Calculated properties

## ferroelectric orthorhombic hafnium dioxide, substitutional N impurity at the O site, charge state +2, 3-fold coordinated O site, C1 symmetry
PBEsol at r2SCAN's lattice results
N–O bond length at the defect: 1.394 Å

## polar orthorhombic (Pca21) ZrO2 with Sr on 3.12% of the cation sites and Ta on 6.25% of the cation sites, stress-free, one quasi-random Zr29Ta2SrO64 cell, lowest unconstrained path found for polarization reversal in 32 formula units
PBEsol results
remark: not checked against measurements
ΔE_sw (switching barrier): 32.1 meV per formula unit

## H/Si(100)-(2×1) at 1 ML coverage (one H on each dimerized Si), band of the B-H stretch of BH bonded to B and Si (one mode per cell) at the reacting site after the step Si-H* + B2H6 → Si-B2H5* + H2, supercell cross-section 1.2 nm²
PBEsol results
remark: the product may have lower forms
average length of the stretching bonds: 1.203 Å

## gas-phase dissociative ionization e⁻ + AlCl2(OtBu) → AlCl2⁺ + OtBu + 2 e⁻
CCSD(T)//ωB97X-D3(BJ) results
remark: not checked against measurements
thermochemical threshold at 0 K: 12.88 eV

## the gas-phase ligand exchange InHF2 + SiH4 → InH2F + SiH3F
ωB97M-V//ωB97X-D3(BJ) results
remark: not checked against measurements
Δ_rH(298 K): -70.4 kJ mol⁻¹
Gibbs free energy of reaction at 100 °C and 1 bar: -73.2 kJ mol⁻¹
Gibbs free energy of reaction at 200 °C and 1 bar: -73.9 kJ mol⁻¹
Gibbs free energy of reaction at 300 °C and 1 bar: -74.6 kJ mol⁻¹
Gibbs free energy of reaction at 400 °C and 1 bar: -75.4 kJ mol⁻¹

## a-MgSiO3, reaction Mg-O + NH3 → Mg-NH2 + H-O of one molecule with one Mg-O bond, site: one bond selected for low TS energy, length: 1.97 Å, attacked Mg neighbours: 4 O, leaving O neighbours: 1 Si + 2 Mg, angles to the bond at O: 91°, 141°
r2SCAN on r2SCAN+rVV10 geometries results
remark: the same calculation in r2SCAN+rVV10 missed its lab check on reaction energies; a learned potential made the glass; other bonds change too; the search is unsure in glasses with a metal; the attacked bond doesn't fully break
reaction energy ΔE referenced to the isolated molecule and the bare glass, negative if favorable: 0.03 eV

## the gas-phase oxidative addition Rh(MeCp) + SiH4 → RhH(MeCp)(SiH3)
PW6B95-D3(BJ)//ωB97X-D3(BJ) results
remark: the same calculation in ωB97M-V missed its lab check on transition metals' reaction enthalpies; a species has a lower isomer
Δ_rH(298 K): -162.0 kJ mol⁻¹

## 6-layer stack of BN in Ab Ca Ab Ca Ab Bc stacking, site order: bottom to top, uppercase = anion
LDA results
remark: not checked against measurements
VBM energy with the top-side vacuum level set to zero: -5.878 eV
conduction band minimum relative to the top vacuum level: -1.781 eV

## bond-breaking step HCOOH* → COOH* + hydrogen adatom on molybdenum (321) with a preadsorbed CO density of 9.0 nm⁻², cell cross-section 1.11 nm^2
RPBE//rev-vdW-DF2 results
remark: not checked against measurements; the surface itself rearranges; the layer rearranges into a higher form than its reference, and a lower one may exist; the layer has a lower arrangement that the search missed; the search may have missed a lower arrangement of the layer
energy of reaction with all species adsorbed separately: -0.34 eV

## Cr-doped Ir Σ5 (310)[001] symmetric tilt grain boundary (fcc), solute swapped for an Ir atom 2.9 Å from the plane of the boundary, one per 0.94 nm² of boundary area
r²SCAN results
remark: this method missed its lab check
solute binding energy relative to a substitutional site in bulk Ir, negative if bound: 0.07 eV

## molybdenum monocarbide (space group P-6m2), Mn diffusion by exchange with a vacancy, on the C sublattice, in a pair with one C vacancy
PBEsol on r2SCAN geometries results
remark: not checked against measurements; activation energies built on it missed their lab check
migration barrier within the (001) plane: 2.42 eV
upper bound on the barrier to 3D long-range migration, E_m: 4.53 eV
highest saddle-point energy for solute jumps, relative to the most stable solute–vacancy pair: 1.87 eV

## Mg diffusion along the (11-22)[1-100] symmetric tilt grain boundary in hcp Ru
RPBE results
remark: the same calculation in r2SCAN missed its lab check
vacancy-mediated migration barrier of substitutional Mg on Ru sites along [1-100], as an Mg–vacancy pair: 2.11 eV
vacancy-mediated migration barrier of substitutional Mg on Ru sites along [11-2-3], as an Mg–vacancy pair: 1.61 eV

## beta-Ga2O3 (space group C2/m), Mg on Ga's site next to a vacancy of Ga, on the Ga site with 4 O neighbours at a mean 1.84 Å and the Ga site with 4 O neighbours at a mean 1.84 Å, net spin 2 μB at charge +2 and 1 μB at charge +1
HISS results
remark: the same atoms are lower as another defect; from an extrapolated curve; such barriers missed their lab check, and real ones can be far lower
classical electron capture barrier at charge +2 from the configuration coordinate diagram: 1.14 eV

## substitutional N at the O site in a-InGaZnO with In:Ga:Zn = 4:1:1
HSE06 (relaxed in HSE06) results
remark: a learned potential made the glass; not checked against measurements, and a related check on crystals missed
standard deviation of the ε(+1/-1) transition level across defect sites: 0.24 eV
standard deviation σ of the site-resolved (+1/-1) charge-state transition levels referenced to the valence-band maximum: 0.26 eV

## Si2Cl6* → SiCl2SiCl3* + Cl* step on Co/Si-terminated CoSi(100) carrying 2.6 preadsorbed N,N'-dimethylacetamidinate (Me-amd) ligands per nm², 1.56 nm² cell, Me-amd: N,N'-dimethylacetamidinate
harmonic transition-state theory on RPBE//rev-vdW-DF2 results
remark: the saddle has no imaginary mode on a rigid slab; may be too fast, as any rise to the separated fragments isn't counted; the reactant is unbound in this method, so this means little
log10 k_fwd (s⁻¹) at 200 °C: 11.6
log10 k_fwd (s⁻¹) at 300 °C: 11.8
log10 k_fwd (s⁻¹) at 400 °C: 12.0

## amorphous In2O3, In atom (with a share of the trapped electrons; neighbours O at 2.22, 2.23, 2.23 and 2.33 Å; nearest metal In at 3.33 Å; 3.0 Å from the defect) at interstitial H (charge -1; as a hydroxyl; nearest metals In at 2.5 Å, In at 2.6 Å, In at 2.8 Å, In at 2.9 Å and In at 3.0 Å)
HSE06 on r2SCAN geometries results
remark: such values missed their lab check, which had only other elements; a learned potential made the glass; it may ionize in a larger cell; metals trap two of the electrons, and in HSE06 such forms are almost never as stable as charge +1; includes a lasting rearrangement of the glass
indium-115 quadrupolar coupling C_Q: 159 MHz
asymmetry parameter η of the electric field gradient tensor: 0.39

## cubic SrTiO3 (space group Pm-3m), interstitial W
HSE06 results
remark: a lower state may be missing; spin-orbit coupling matters here, and is left out; less sure for a partly filled d or f shell; the host's gap is unsure; this method missed its lab check
(+3/+1) charge transition level above the VBM: 3.05 eV
(+3/+1) charge transition level below the CBM: 0.28 eV

## gas-phase protolysis Ru(EtCp)(dmpd) + HI → Ru(dmpd)I + EtCpH, EtCpH: 1-ethylcyclopentadiene, dmpd: 2,4-dimethylpentadienyl
r2SCAN-D4//ωB97X-D3(BJ) results
remark: the same calculation in ωB97M-V missed its lab check on activation energies; a structure keeps a stray imaginary mode; a lower saddle may exist
ΔH‡(298 K) relative to separated reactants on the singlet surface: 130.9 kJ mol⁻¹

## perovskite-type BaTiO3 in which neodymium replaces 4 of the barium atoms and aluminum replaces 4 of the titanium atoms in 8 formula units, single SQS, fully relaxed, space group Cc, pseudocubic a ≤ b ≤ c
LDA results
remark: not checked against measurements; includes local shifts around the defects
polar displacement parallel to a averaged over titanium sites: 0.001 Å
mean polar off-centring of titanium along the b axis: 0.001 Å
average polar displacement of Ti along c: 0.007 Å
polarization estimated from nominal ionic charges: 1.7 μC/cm2

## O vacancy capturing one H in amorphous In-Ti-O (In:Ti = 5:1), 11 sampled electron trap sites, E_F at the CBM
DD-PBE0 results
remark: a learned potential made the glass; not checked against measurements; single trapped electrons weren't searched, and may be lower in hybrids
sites stable in the +1 charge state, as a share of all sites: 100 %

## ordered Mg0.125Zn0.875Se (space group F-43m), substitutional Bi impurity at the Mg site, alloy with an ordered atomic arrangement
HSE06 results
nearest-neighbour distance d_NN of Bi (neighbour: Se), charge +1: 2.75 Å
displacement of Bi from the lattice site in charge state +1: 0.06 Å
nearest-neighbour distance d_NN of Bi (neighbour: Se), charge 0: 2.77 Å
displacement of Bi from the lattice site in charge state 0: 0.79 Å

## pristine AlN(10-10), surface Al atom (bonded to 3 N, and to F of the adsorbate; level with the adsorbate-free surface's top heavy atom; one of 2 alike) beside reacted XeF2 (split into Xe (on Al) and 2 × F (on Al)), adsorbate coverage of 1.08 per nm²
r2SCAN on r2SCAN+rVV10 geometries results
remark: other products may be lower; less sure, as electrons probably drifted into a level that the hole pulls down
atoms-in-molecules (AIM) charge on Al with the core vacancy present and its charge counted: 2.81 e

## β-Si3N4(0001) with 6.0 NH2 and 6.0 NH per nm², reaction N-AlMeCl* + N2H4 → N-AlCl(NHNH2)* + CH4 (co-reactant's ligand exchange; following N-H* + AlMe2Cl → N-AlMeCl* + CH4; the grafted Al is bonded to one N and two NH2 of the surface), 1.50 nm² cell
RPBE//r2SCAN+rVV10 results
remark: not checked against measurements
energy change on reactant adsorption (adsorbed minus separated): -0.10 eV
E_rxn (non-interacting reactants to non-interacting products): -0.60 eV
reaction energy ΔE at the best site sampled, with reactants and products at infinite separation: -0.86 eV
pre-desorption reaction energy E_rxn (vs. separated reactants): -0.50 eV
desorption energy of the gas-phase product: -0.10 eV

## hafnium(IV) silicate (space group I41/amd), substitutional La impurity at the Hf site, charge 0, spin 1/2, about C1 symmetry, nucleus: Hf with 8 O at 2.03 to 2.30 Å, 2.09 Å from the atom with the most spin
r2SCAN on HSE06 geometries results
remark: the defect's images may have set the spin's place
net unpaired spin inside the atomic Voronoi polyhedron: -0.011 electrons